Computed values

With MACE-MPA-0 (machine-learned potential), we obtain for Ge$_4$Te$_3$S (#221) (remark: doubtful: the cell and its end members may not have kept one structure) an energy of mixing from GeS and GeTe in the Fm-3m structure of 41.67 meV/atom.